Computed values

| crystal | space group | theory | magnetic moment per atom [Bohr magnetons per atom] |
|---|---|---|---|
| FeCoPd₄Ni₁₀ | C2/m | HSE12s | 1.0 |
| B19 TiAu | Pmma | OFR2 | 0.5 |